Calculated properties

formula  symmetry  case  theory  remark  mean transverse strain [%]
TiHfCN  R-3m  -1% uniaxial strain along [11-20]  DFT (PBEsol)  -  0.221
ordered W0.5Mo0.5Se2  P-3m1  -1.5% axial strain in the [11-20] direction  PBE+D3(BJ)  -  0.263
Ga3Al3N5P  P3m1  -1% uniaxial strain along [1-100]  DFT (PBE)  -  0.230
NbP  I41md  -1.6% uniaxial strain along [110]  DFT (r2SCAN)  -  0.387
ordered Hf0.5Zr0.5Se2  I-4m2  -1.5% axial strain in the [001] direction  DFT (PBEsol)  -  0.099
CoPd  R-3m  -1.5% axial strain in the [0001] direction  DFT (PBEsol)  -  0.371
ordered Zr0.5Ti0.5Ge  R-3m  -1.6% axial strain in the [0001] direction  DFT (PBE)  -  0.701
SrY2Si2  P4mm  +2% axial strain in the [001] direction  DFT (PBE)  -  -0.678
ordered Hf0.4Zr0.6N  R-3m  +1.2% axial strain in the [1-100] direction  DFT (PBEsol)  -  -0.340
Y6CoBr10  P-1  -2% uniaxial strain along [100]  DFT (PBEsol)  doubtful: the cells may differ in a second way, such as a distortion that only some of them made, so their differences needn't come from the stated change  0.201
NbSi4C5  I-4m2  +0.5% axial strain in the [001] direction  DFT (PBE)  -  -0.150
CuPt-ordered GaAlAs2  R3m  -3% uniaxial strain along [0001]  DFT (PBEsol)  -  0.668